DFT results

GeSi [R-3m, #166], (0001) face, H-capped slab of thickness 12.9 Å | PBE | E_surf with the bulk solid and H2 molecules as reference states: 0.280 J/m2
3C-silicon carbide [F-43m, #216], (110) face, H-capped slab of thickness 18.6 Å | vdW-DF (remark: doubtful: it includes the strain energy of another functional's geometry) | E_surf with the bulk solid and H2 molecules as reference states: -0.051 J/m2
Si5Sn [P3m1, #156], (11-20) face, H-capped slab of thickness 6.0 Å | revPBE (remark: doubtful: it includes the strain energy of another functional's geometry) | E_surf with the bulk solid and H2 molecules as reference states: -0.006 J/m2
hexagonal diamond Si [P63/mmc], (10-10) surface, 13.3 Å film, hydrogen-capped | PBEsol | E_surf with the bulk solid and H2 molecules as reference states: 0.195 J/m2
SiSn3 [P3m1, #156], (11-20) face, H-capped slab of thickness 8.8 Å | PET-OMAD-S (machine-learned potential) | E_surf with the bulk solid and H2 molecules as reference states: 0.346 J/m2
Ge (germanium), (001) face, H-capped slab of thickness 4.3 Å | PET-MAD-S 1.6 (machine-learned potential) | E_surf with the bulk solid and H2 molecules as reference states: 0.742 J/m2
GeSn [F-43m, #216], (110) face, H-capped slab of thickness 4.4 Å | PBE | E_surf with the bulk solid and H2 molecules as reference states: 0.367 J/m2
SiSn [Pmma, #51], (001) face, H-capped slab of thickness 6.1 Å | r²SCAN | E_surf with the bulk solid and H2 molecules as reference states: 0.915 J/m2
SnSiGe2 [P3m1], (11-20) surface, 6.1 Å film, hydrogen-capped | PBE (remark: doubtful: it includes the strain energy of another functional's geometry) | E_surf with the bulk solid and H2 molecules as reference states: 0.297 J/m2
cubic diamond (carbon), (111) face, H-capped slab of thickness 4.1 Å | rev-vdW-DF2 | E_surf with the bulk solid and H2 molecules as reference states: -0.543 J/m2
Ge3Si2Sn [P3m1, #156], (11-20) face, H-capped slab of thickness 4.1 Å | PBE | E_surf with the bulk solid and H2 molecules as reference states: 0.220 J/m2
Ge3Sn [Pmn2_1, #31], (100) face, H-capped slab of thickness 4.2 Å | PET-OMat-S (machine-learned potential) | E_surf with the bulk solid and H2 molecules as reference states: 0.274 J/m2
Si2Sn [P3m1, #156], (11-20) face, H-capped slab of thickness 4.1 Å | PBEsol | E_surf with the bulk solid and H2 molecules as reference states: 0.192 J/m2
Ge2Si3Sn [Imm2, #44], (100) face, H-capped slab of thickness 8.0 Å | PET-MAD-S 1.6 (machine-learned potential) | E_surf with the bulk solid and H2 molecules as reference states: 0.331 J/m2
GeSi2 [P3m1, #156], (11-20) face, H-capped slab of thickness 3.9 Å | LDA (remark: doubtful: it includes the strain energy of another functional's geometry) | E_surf with the bulk solid and H2 molecules as reference states: 0.138 J/m2
GeSi4Sn [Imm2, #44], (010) face, H-capped slab of thickness 18.0 Å | WC (remark: doubtful: it includes the strain energy of another functional's geometry) | E_surf with the bulk solid and H2 molecules as reference states: 0.202 J/m2
Ge3Si [R3m, #160], (11-20) face, H-capped slab of thickness 6.0 Å | MS2 (remark: doubtful: it includes the strain energy of another functional's geometry) | E_surf with the bulk solid and H2 molecules as reference states: 0.208 J/m2
GeSi2Sn [P3m1, #156], (11-20) face, H-capped slab of thickness 6.1 Å | MACE-MPA-0 (machine-learned potential) | E_surf with the bulk solid and H2 molecules as reference states: 0.156 J/m2